Simulation summary

When the solute In on the (111) surface of Cu [Fm-3m] (unreconstructed, with the B step (close-packed, with a triangular microfacet), on the vicinal (332) surface with terraces 11.7 Å wide, one In per 7.6 Å of step, relative to In in place of a top-layer Cu atom in the terrace's middle) is calculated with PBEsol (remark: not checked against measurements; sensitive to the k-mesh), the site energy of the solute embedded in the step edge in place of one copper atom is -0.18 eV, the E_site (solute replacing top-layer Cu at the step foot) is 0.72 eV, the site energy E_site as an adatom attached to the step edge (bulk reference for the extra host Cu atom) is 0.08 eV and the site energy of the solute adsorbed on the terrace, with a bulk reservoir for the extra copper atom is 0.61 eV.

We ran r2SCAN+rVV10 on the ligand transfer F* + GaCl3 → Cl* + GaFCl2, which hands Cl to the added Al atom (originally bonded to 5 F) on α-AlF₃(011̄2) plus one AlF₃ unit (1.92 nm² cell) (remark: not checked against measurements) and found that its adsorption energy before reaction (negative if bound) is -2.02 eV, its overall reaction energy, separated reactants to separated products is 0.66 eV, its E(adsorbed products) − E(separated reactants) is -1.00 eV and its E_des of the gaseous product is 1.66 eV.